- TiCl3, sheet, on the lattice of AlCl3: r²SCAN largest local spin magnetic moment μ_spin 0.791 μB